First-principles data

| crystal | symmetry | functional | average QTAIM atomic volume of Rb [Å3] | average QTAIM atomic volume of Ca [Å3] | average QTAIM atomic volume of Pu [Å3] | average QTAIM atomic volume of Cl [Å3] |
|---|---|---|---|---|---|---|
| RbCa2PuCl8 | P2/m, monoclinic | r²SCAN+U | 26.8 | 13.9 | 20.8 | 36.0 |